DFT results

Compound; Symmetry; Method; E_f [eV/atom]; observed
Ca2ClFeO3; P4/nmm, No. 129; r2SCAN meta-GGA; -2.61; -
AgTe2Y; P-3m1, No. 164; r2SCAN+rVV10; -1.08; -
Bi2CoRhO6; C2/m; r2SCAN meta-GGA; -1.13; -
CeNiSi; I4_1md, No. 109; r2SCAN meta-GGA; -0.74; -
AgMoNbO6; Pnma, No. 62; r2SCAN+rVV10; -2.08; -
PbO; Cmce; rev-vdW-DF2; -1.16; PbO (phase not stated): formation enthalpy -217.32 kJ/mol, or -1.1262 eV/atom (298.15 K)
Au2CaSi2Sr; P-6m2, No. 187; r2SCAN meta-GGA; -0.71; -
potassium tetrafluoroiodate(III) (KIF4); Pm-3m, No. 221; DFT (PBE); -1.93; -
Be6N9Nb2V; P1, No. 1; r2SCAN meta-GGA; -1.07; -
GaAl2P3; P-4m2; r2SCANh; -0.69; -
Cl6CoFLi4; F-43m, No. 216; r2SCAN meta-GGA; -1.78; -
CsP2SbZn4; R-3m, No. 166; r2SCAN meta-GGA; -0.32; -